Simulation summary

crystal, symmetry, case, method, remark, result
"Si3Ge:B (P-4m2, [B] = 7.5×10²⁰ cm⁻³, 6.25% of Ge sites)", -, "ordered alloy, periodic array of neutral dopants, at the undoped r2SCAN lattice, no spin-orbit coupling", HSE06 on r2SCAN geometries, not checked against measurements, energy difference between the valence band edge and the Fermi level (E_v − E_F) 0.287 eV; CBM position above E_F 1.166 eV
beta-trisilicon tetranitride, "P6_3/m, No. 176", "(V(N)–V(Si)) defect complex, on the N site with 3 Si neighbours at a mean 1.73 Å, net spin 1 μB at charge 0 and 0 μB at charge -1, in a metastable form at charge -1", DFT-HSE06, such values missed their lab check, "Franck–Condon shift d_FC in charge state 0, from the geometry of charge state -1 0.72 eV; Huang-Rhys parameter for charge state 0, from the relaxed geometry of charge state -1 12; effective phonon energy at charge 0, 0/-1 configuration coordinate 50 meV; Franck–Condon shift d_FC in charge state -1, from the geometry of charge state 0 0.91 eV; Huang-Rhys parameter for charge state -1, from the relaxed geometry of charge state 0 14; effective phonon energy at charge -1, 0/-1 configuration coordinate 54 meV"
Fe migration along the Σ5 (310)[001] symmetric tilt grain boundary in fcc Cu, -, -, RPBE, the same calculation in r2SCAN missed its lab check, activation energy for migration of the Fe–vacancy pair on Cu sites along [001] 0.59 eV; activation energy for migration of the Fe–vacancy pair on Cu sites along [1-30] 0.77 eV; migration activation energy E_m of interstitial(cy) Fe parallel to [001] 0.47 eV; migration activation energy E_m of interstitial(cy) Fe parallel to [1-30] 0.75 eV
a-In-Ga-O (cation ratio In:Ga = 1:5), -, "In atom (neighbours O at 2.06, 2.09, 2.14, 2.19, 2.34 and 2.45 Å; nearest metal Ga at 3.17 Å; 5.13 Å from the defect) at an O vacancy (charge +1; the missing O was bonded to 3 Ga; nearest metals Ga at 1.7 Å, Ga at 1.9 Å, Ga at 2.2 Å, Ga at 3.4 Å and Ga at 3.5 Å)", LAK on r2SCAN geometries, a learned potential made the glass; this form is never the stable one in HSE06, s-projected atomic spin population (PAW sphere) 0.003 electrons; p-orbital spin population in the atom's PAW sphere 0.001 electrons; local d spin magnetization in the PAW sphere 0.000 electrons
In, I4/mmm, -, r2SCAN+SOC + Boltzmann transport, -, "phonon-limited electrical resistivity along a at 673 K 23.7 μΩ-cm; phonon-limited electrical resistivity along c at 673 K 25.5 μΩ-cm; ρ_ph,avg at 673 K (average over directions) 24.2 μΩ-cm"
alpha-quartz silicon dioxide, "P3_221, No. 154", "point defect S(O), in its lowest form at each charge", DD-r2SCAN, not checked against measurements, "minimum principal component of the elastic dipole tensor for q = 0 (positive = expansive) 0.8 eV; P_2 (q = 0), elastic dipole tensor eigenvalue with P_1 ≤ P_2 ≤ P_3 (positive for expansion) 3.3 eV; highest principal component of the elastic dipole tensor, P_max (charge state 0, positive for expansion of the host) 9.8 eV"
AlH(N(CH3)3)* decomposition to AlH* and N(CH3)3* over Ir(111), -, -, RPBE//rev-vdW-DF2, "a bond is so stretched that an adsorbate may be little more than its pieces; the barrier may be far too high, as the path may not begin at the reactant's lowest pose", transition-state energy relative to the adsorbed reactant 1.25 eV
amorphous In-Ga-Zn oxide (In:Ga:Zn = 1:3:2), -, "Zn atom (bonded to 4 O; 3.61 Å from the defect) at an O vacancy holding one H (charge -1; as H on metal; the missing O was bonded to 1 In, 1 Ga and 2 Zn; nearest metals Ga at 1.5 Å, Zn at 1.9 Å, Zn at 2.6 Å, In at 2.7 Å and Ga at 3.6 Å)", DFT-r2SCAN, "such values missed their lab check; a learned potential made the glass; it may ionize in a larger cell; metals trap two of the electrons, and in HSE06 such forms are almost never as stable as charge +1", ⁶⁷Zn quadrupole coupling C_Q (eQV_zz/h) -22.5 MHz; asymmetry parameter η of the electric field gradient tensor 0.69
"aminated monoclinic HfO2(001), with 3.8 bridging NH2 and 3.8 bridging OH per nm²", -, "N atom (bonded to 2 H and C, and to Hf of the surface; donating an H bond to O) of intact adsorbed aniline, coverage 0.95 per nm²", r2SCAN ΔSCF on r2SCAN+rVV10 geometries, "not checked against measurements; the surface is metastable, as it has a lower form", ΔE_B(N 1s) relative to N bound to 2 H and C in aniline vapor -0.84 eV; initial-state part of the N 1s shift (relative to N bonded to 2 H and C in gaseous aniline) 0.66 eV; final-state (screening) part of the N 1s shift (relative to N bonded to 2 H and C in gaseous aniline) -1.50 eV
grain boundary diffusion of N in bcc Mo along the Σ5(310)[001] symmetric tilt boundary, -, -, DFT-r2SCAN, this method missed its lab check, "activation enthalpy of diffusion in the [001] direction, including any defect formation enthalpy 1.20 eV; activation enthalpy of diffusion in the [1-30] direction, including any defect formation enthalpy 1.24 eV; activation energy in the easiest direction minus the bulk value 0.41 eV; effective boundary activation energy with segregation, Q_gb + E_seg, minus the bulk activation energy (lowest-Q direction) -1.47 eV"
reaction CH3N* → CH2N* + H* on Si-terminated ZrSi2(021) (axes c < a < b), -, -, harmonic transition-state theory on optB88-vdW//rev-vdW-DF2, the same calculation in rev-vdW-DF2 missed its lab check on barriers, "200 °C forward rate constant, log10(k/s⁻¹) 4.2; 300 °C forward rate constant, log10(k/s⁻¹) 5.7; 400 °C forward rate constant, log10(k/s⁻¹) 6.7; log10 of the site-normalized backward rate constant in s⁻¹ at unit coverages, 300 °C 7.3"
reaction Co(EtCp)2(g) + 2/3 Si3H8(g) → CoSi2(s) + 2 cyclo[C(CHCH3)CHCHCHCH](g) + 11/3 H2(g), -, -, optB88-vdW//rev-vdW-DF2, "this method missed its lab check, putting depositions too far uphill", reaction energy from total electronic energies 0.34 eV; reaction free energy at 200 °C with each gas at 1 bar -2.37 eV; reaction free energy at 300 °C with each gas at 1 bar -2.86 eV; reaction free energy at 400 °C with each gas at 1 bar -3.34 eV
"fluorinated α-Al2O3(0001), with 15.3 F per nm²", -, "reaction Al* + 3 F* + 2 Si(CH3)3(OCH3)(g) → Al vacancy + AlF(OCH3)2(g) + 2 SiF(CH3)3(g) at a top Al atom (originally bonded to 3 O and 3 F), 1.37 nm² cell", rev-vdW-DF2//r2SCAN+rVV10, r2SCAN+rVV10 missed its lab check on which materials etch, overall reaction energy per removed atom 3.96 eV
"dissociative electron ionisation of an isolated AsClBr molecule into AsCl⁺, atomic bromine and 2 outgoing electrons", -, -, CCSD(T)//ωB97X-D3(BJ), not checked against measurements, thermochemical onset at 0 K 11.46 eV
gaseous triethylarsine (AsEt3), -, "C atom (bonded to 2 H, C and As; one of 3 alike), isolated molecule", RPBE ΔSCF on r2SCAN+rVV10 geometries, "its lab check passed, but lacked some of these elements", "C 1s core ionization energy (vacuum-level reference, calibrated using one measured peak) 289.88 eV; E_B(C 1s) − E_B(C 1s of C bonded to 4 H in gas-phase CH4) -0.96 eV"
bare TiN(100), -, "reaction H2 → H* + H* (dissociative adsorption), 1.16 nm² cell", rev-vdW-DF2//r2SCAN+rVV10, r2SCAN+rVV10 missed its lab check on barriers, "transition-state energy relative to the adsorbed state 0.89 eV; relative energy of the transition state (zero = separated reactants) 0.78 eV; reverse reaction barrier 0.06 eV; maximum uphill energy along the reaction pathway, from any state to any later one 0.89 eV"
Ti(CH3)Cp adsorbed on Si-terminated C54-TiSi2(111), -, -, r2SCAN+rVV10//rev-vdW-DF2, the same calculation in rev-vdW-DF2 missed its lab check, "E_form (ref. Ti(s), CH4(g), H2(g)) 5.16 eV"
CuAu-I ordered InGaAs2, P-4m2, "In on As's site, In and Ga in alternate (001) planes (the real alloy is mostly random), charge 0", DFT-r2SCAN, such values missed their lab check; one k-point can split like atoms by about 0.3 eV, "initial-state ΔE_B(As 3d) w.r.t. perfect crystal (avg. of 4 atoms at r = 3.9 Å from defect center, lower-valued of 2 site types at this r) -0.09 eV; initial-state ΔE_B(As 3d) w.r.t. perfect crystal (avg. of 2 atoms at r = 3.9 Å from defect center, higher-valued of 2 site types at this r) 0.27 eV; initial-state contribution to the As 3d XPS binding-energy shift from the pristine crystal, averaged over 2 atoms 4.3 Å from the defect centre -0.07 eV; As 3d initial-state CLS (binding-energy scale, perfect-crystal reference) of one atom at a distance of 4.7 Å from the defect centre 0.03 eV"
"PF* + * → F* + P* on Co(0001), with * a surface site", -, -, rev-vdW-DF2, -, "breaking F-P bond distance at the TS 2.19 Å; absolute value of the transition-state imaginary frequency, frozen slab 191 cm-1; net Bader charge of the adsorbate at the transition state -0.54 e; zero-point energy correction to the forward activation energy -0.04 eV"
reaction of H2O2 with Si2H6 in water to give SiH3(OOH) and SiH4, -, "undissociated molecules at 1 mol/L in pure water, no explicit solvent", LC-ωPBE-D3(BJ)/SMD//B3LYP-D4, checked against only a few measurements, Gibbs free energy change for the reaction at 25 °C -49.0 kJ/mol
cobalt monosilicide, "P2_13, No. 198", "(201)-oriented surface, outer planes as cut: Si/Si/Si/Si at depths of 0.0/0.3/0.6/0.9 Å", RPBE//rev-vdW-DF2, not checked against measurements, surface energy (at mid-range chemical potentials) 2.00 J m-2
gas-phase reaction CH2C(NH2)NH2 → CH2CNH2 + NH2, -, -, a collision-limit estimate on CCSD(T)//PBE0-D3(BJ) with Lindemann falloff, not checked against measurements, log10 of the upper limit to the rate constant in s⁻¹ at 300 °C in 100 Pa of N2 -18.7
the aqueous cleavage of the Si-O bond of SiF3-OSi(OH)3 (a cluster model of SiO2) by HF with HCl, -, "3 further explicit waters, etchant at 1 mol/L, its parts already together, associative path", LC-ωPBE-D3(BJ)/SMD//B3LYP-D4, this method missed its lab check, "Gibbs free energy of the reactant complex relative to the separated reactants at 25 °C 14.1 kJ/mol; Gibbs energy of activation for TS1 measured from the separated reactants (Si-F formation and H transfer, 25 °C) 31.2 kJ/mol; ΔG of the first intermediate (adduct) vs. separated reactants at 25 °C 12.2 kJ/mol; ΔG_TS2 (Si-O bond forming + H transfer, T = 25 °C, relative to the free reactants) 34.3 kJ/mol; free energy of intermediate 2 (an adduct) with respect to the isolated reactants at 25 °C 28.9 kJ/mol; relative Gibbs energy of intermediate 3 (adduct, 25 °C, separated reactants = 0) 20.9 kJ/mol"
gas-phase reaction SnH3(hmds) → SnH3 + hmds, -, hmds: bis(trimethylsilyl)amido, a collision-limit estimate on PBE0-D3(BJ), not checked against measurements, "upper-bound log10 k(p→∞) at 200 °C, with k in s⁻¹ -16.0; upper-bound log10 k(p→∞) at 300 °C, with k in s⁻¹ -9.8; upper-bound log10 k(p→∞) at 400 °C, with k in s⁻¹ -5.5"
reactant complex of the gas-phase abstraction TiCpCl3 + CH3 → TiCpCl2 + CH3Cl, -, doublet, ωB97X-D3(BJ), -, relative entropy at 298 K and 1 bar (vs. separated reactants) -107.5 J/(mol K); net Hirshfeld charge on the first reactant moiety -0.01 e; net spin population on the first reactant fragment 0.04
"HBr adsorbed on silicon (100)-(2×1) with one OH and one H on every dimer, the OH groups lined up on the same side of the row", -, "coverage 0.85 per nm², intact", ωB97M-V//r2SCAN+rVV10, "not checked against measurements; at best metastable, as a reacted form is lower in r2SCAN+rVV10", "adsorption energy, negative when adsorption is favourable -0.38 eV"
the reaction SiCl2N(C(CH3)(NCH(CH3)2))(CH(CH3)2)* → iPr-amd* + SiCl2* on Ni-terminated δ-Ni2Si(100) (axes b < a < c), -, "iPr-amd: N,N'-diisopropylacetamidinate", r2SCAN+rVV10//rev-vdW-DF2, not checked against measurements, "reaction energy relative to isolated adsorbed species, without coadsorbate interactions -0.20 eV"
the gas-phase dissociative electron attachment e⁻ + HfCl3(NH3) → HfCl2(NH3) + Cl⁻, -, -, PBE0-D3(BJ)//ωB97X-D3(BJ), not checked against measurements, thermochemical onset at 0 K 1.85 eV
β2 phase of the otherwise clean GaAs(001)-(2×4) surface, -, "reaction In(CH3)2* → InCH3* + CH3(g) (desorption of a radical) at a surface As atom at the trench's edge, 2.55 nm² cell", HSE06-D3(BJ)//r2SCAN+rVV10, not checked against measurements; the surface rearranged as it relaxed, desorption reaction energy 2.71 eV
wurtzite aluminium nitride, -, "point defect C(i), charge +1, spin 1/2, about Cs symmetry, nucleus: Al with 3 N at 1.85 to 1.86 Å and 1 C at 1.95 Å, 2.72 Å from the atom with the most spin, mean of 2 alike", r2SCAN on HSE06 geometries, the isotropic part lacks core polarization, isotropic hyperfine parameter a for ²⁷Al 136 MHz; axial hyperfine coupling constant b of ²⁷Al with A∥ = a + 2b 14.6 MHz
indium(III) antimonide-I, -, point defect Mo(In), DD-RSH-CAM, -, "nearest-neighbour Mo–Sb distance, charge state 0 2.71 Å; Mo dopant offset from the lattice site at q = 0 0.05 Å"
TaRhP, Pnma, "r2SCAN structure, axes b < a < c", r2SCAN+SOC, -, average carrier speed at the Fermi level 3.06 ×10⁵ m/s